{"compound": "BaSrMgP2", "space_group": "Cmc2_1, No. 36", "system": "conduction-band electrons", "method": "r2SCAN + spin-orbit coupling", "Seebeck coefficient at 300 K (doping 1e+18 per cm³) [μV/K]": -402, "Seebeck coefficient at 300 K (doping 1e+19 per cm³) [μV/K]": -212, "Seebeck coefficient at 300 K (doping 1e+20 per cm³) [μV/K]": -70, "Seebeck coefficient at 300 K (doping 1e+21 per cm³) [μV/K]": -33}
{"compound": "CaSnV2O8", "space_group": "C2/m", "system": "holes", "method": "HSE06 + spin-orbit coupling", "Seebeck coefficient at 300 K (doping 1e+18 per cm³) [μV/K]": 611, "Seebeck coefficient at 300 K (doping 1e+19 per cm³) [μV/K]": 413, "Seebeck coefficient at 300 K (doping 1e+20 per cm³) [μV/K]": 224, "Seebeck coefficient at 300 K (doping 1e+21 per cm³) [μV/K]": 83}
{"compound": "KMo3Se3", "space_group": "P6_3/m, No. 176", "method": "r2SCAN + spin-orbit coupling", "remark": "The undoped crystal's own electrons and holes change the coefficient by 10 μV/K or more up to 10²⁰ per cm³ at 300 K, up to 10²⁰ at 600 K and up to 10²⁰ at 900 K, and the second set's often at heavier doping and lower temperature too. Those values, of which some even have their sign reversed, hang on the overlap, and on giving electrons and holes the same relaxation time. r2SCAN can close a real gap. HSE06 gives these bands no gap", "undoped conductivity over relaxation time (300 K) [×10¹⁸ per Ω m s]": 57, "undoped conductivity over relaxation time (600 K) [×10¹⁸ per Ω m s]": 67, "undoped conductivity over relaxation time (900 K) [×10¹⁸ per Ω m s]": 68}
{"compound": "ordered Sr0.75Ca0.25SnO3", "space_group": "Pm, No. 6", "method": "r²SCAN", "remark": "signs depend on the cell's orientation", "Pockels coefficient (r31) [pm/V]": 0.13, "Pockels coefficient (r53) [pm/V]": 0.10, "Pockels coefficient (r33) [pm/V]": 0.08, "Pockels coefficient (r23) [pm/V]": 0.04}
{"compound": "Lu3RuO7", "space_group": "Amm2", "system": "at 300 K", "method": "r²SCAN", "lattice thermal conductivity [W/(m K)]": 3.1, "isotopically pure lattice thermal conductivity [W/(m K)]": 3.1, "lattice thermal conductivity in 100 nm grains [W/(m K)]": 2.3, "lattice thermal diffusivity [mm²/s]": 1.2, "isochoric heat capacity [MJ/(m³ K)]": 2.67, "heat capacity weighted anharmonic linewidth percent of frequency": 3.3}
{"compound": "SrMg2WN4", "space_group": "Pmn21", "system": "at 300 K", "method": "r²SCAN", "cubic forces at classical thermal displacements percent of harmonic": 15, "four phonon percent of heat carrying phonons scattering": 3, "tunnelling percent of conductivity": 2}
{"compound": "ordered Ba0.5Sr0.5Te", "space_group": "R-3m, No. 166", "system": "conduction-band electrons", "method": "r2SCAN + spin-orbit coupling", "Seebeck coefficient at 900 K (doping 1e+18 per cm³) [μV/K]": -630, "Seebeck coefficient at 900 K (doping 1e+19 per cm³) [μV/K]": -433, "Seebeck coefficient at 900 K (doping 1e+20 per cm³) [μV/K]": -240, "Seebeck coefficient at 900 K (doping 1e+21 per cm³) [μV/K]": -86}
{"compound": "B4 magnesium sulphide", "method": "r²SCAN", "largest Pockels coefficient [pm/V]": 1.59, "largest n3r [pm/V]": 11.8, "largest n3r over the permittivity along the field [pm/V]": 1.76}